First-principles data

When the (V(O)–F(O)) defect complex in A-type lanthanum oxide (charge -1, spin 1, on the O site with 6 La at a mean 2.73 Å and the O site with 4 La at a mean 2.39 Å, about Cs symmetry, nucleus: La with 5 O at 2.31 to 2.84 Å and 1 F at 2.95 Å, 3.81 Å from the atom with the most spin, mean of 2 alike) is calculated with PBEsol on HSE06 geometries, the N↑ − N↓ in the atom's Voronoi cell is 0.159 electrons.

We ran DFT-r2SCAN on one additional C atom incorporated in an amorphous Ta50N32O18 matrix (in a single cell, at the most stable site, nearest Ta atoms at 2.18, 2.19, 2.21, 2.27, 2.27, 2.35 Å, bare DFT energy without ZPE) (remark: not checked against measurements; a cell of the glass isn't fully settled; a most stable site has a host atom moved to another place, and a lower one may have been missed; a learned potential made the glass) and found that its solution energy per atom at the lowest-energy site, referenced to diamond is -1.27 eV.

We ran LAK on r2SCAN geometries on an O atom (bonded to 3 In and 1 Ga; 2.90 Å from the defect) at an O vacancy (charge +2; the missing O was bonded to 3 In and 1 Ga; nearest metals In at 1.9 Å, In at 2.2 Å, Ga at 2.4 Å, In at 2.6 Å and In at 3.3 Å) in amorphous indium gallium oxide with an atomic In:Ga ratio of 3:1 (remark: such values missed their lab check; a learned potential made the glass; the sign means little, as η is near 1) and found that its NQCC C_Q for ¹⁷O is 1.69 MHz.

When a Ga atom (neighbours O at 1.85, 1.89 and 1.95 Å; H at 1.67 Å; nearest metal Ga at 2.95 Å; 1.52 Å from the defect) at an O vacancy holding one H (charge 0; as H on metal; the missing O was bonded to 3 Ga; nearest metals Ga at 1.5 Å, Ga at 1.7 Å, Ga at 2.7 Å, Ga at 2.8 Å and Ga at 3.4 Å) in amorphous Ga2O3 is calculated with DFT-r2SCAN (remark: a learned potential made the glass; this form is never the stable one in HSE06), the s-orbital spin population in the atom's PAW sphere is 0.002 electrons, the p component of the local spin magnetization in the PAW sphere is 0.021 electrons and the d-projected spin population within the atomic PAW sphere is 0.018 electrons.

When Ti on In's site next to Zn on In's site in bixbyite In2O3 [Ia-3] (charge +1, spin 1/2, on the In site with 6 O at a mean 2.19 Å and the In site with 6 O at a mean 2.19 Å, about C1 symmetry, nucleus: Zn with 4 O at 1.98 to 2.13 Å, part of the defect, 2.68 Å from the atom with the most spin) is calculated with DFT-HSE06 (remark: a lower, rearranged state exists), the CQ(⁶⁷Zn) is -9.16 MHz, the asymmetry parameter of the electric-field-gradient (EFG) tensor is 0.77, the N↑ − N↓ in the atom's Voronoi cell is 0.001 electrons, the s-orbital spin population in the atom's PAW sphere is -0.004 electrons, the integrated p spin density inside the atomic PAW sphere is -0.004 electrons and the d-orbital spin population in the atom's PAW sphere is 0.010 electrons.

When the reaction MoCl5* + H* → MoCl4* + HCl* on Mo/Si-terminated tetragonal MoSi2(110) is calculated with rev-vdW-DF2 (remark: this method missed its lab check; the saddle is only one stage's, and another may be higher; DFT didn't follow the whole path), the activation energy relative to the separately adsorbed reactants is 1.97 eV.

We ran DFT-r2SCAN on BAs (boron arsenide) [No. 216] (constant hydrostatic P = 8 GPa, tension ∥ [111], other σij relaxed, σ and ε referenced to the state under P alone) and found that its true tensile stress σ at ε = 1% is 3.82 GPa, its true tensile stress σ at ε = 2.5% is 9.22 GPa, its true tensile stress σ at ε = 5% is 17.4 GPa, its true tensile stress σ at ε = 7.5% is 24.4 GPa, its true tensile stress σ at ε = 10% is 30.1 GPa and its true tensile stress σ at ε = 12.5% is 34.3 GPa.

We ran LAK on r2SCAN geometries on an O atom (neighbours Ga at 1.86 Å (which has 4 O), Ga at 1.89 Å (3 O), Zn at 1.98 Å (4 O); 3.09 Å from the defect) at an O vacancy holding one H (charge 0; as H on metal; the missing O was bonded to 3 Ga; nearest metals Ga at 1.8 Å, Ga at 2.1 Å, Ga at 2.3 Å, Zn at 2.8 Å and Ga at 3.1 Å) in non-crystalline In–Ga–Zn oxide with [In]:[Ga]:[Zn] = 1:4:1 (remark: a learned potential made the glass; this form is never the stable one in HSE06) and found that its s-orbital spin population in the atom's PAW sphere is 0.010 electrons and its p component of the local spin magnetization in the PAW sphere is 0.051 electrons.